According to r2SCAN+D4, CdHg2Zn2Se5 (I-4m2) has a mean electron mass of 0.05 m_e.
At the PBEsol level, Fe substituting for Ag in orthorhombic AgCNS (Pnnm) (1 in 8) shows a substitution energy of 0.81 eV.
According to LDA, the (110) surface plane of Ti4FeZn (P4/mmm) (film 6.2 angstroms in thickness) has a net moment of 0.06 μB/atom.
According to r2SCAN, Ba2SnPbOs2O12 (C2) has a mean distance from Pb to its 6 nearest neighbours of 2.313 Å and a mean distance from Sn to its 6 nearest neighbours of 2.078 Å.